| Crystal | Space group | Theory | Remark | Result |
|---|---|---|---|---|
| Mo5Ge3 | C2/c | HSE06 | - | DOS within ~0.4 eV of E_F 0.493 states/eV per atom |
| TiHfSr2Ba2S8 | Amm2 | r2SCAN | doubtful | effective mass of electrons 0.28 mₑ |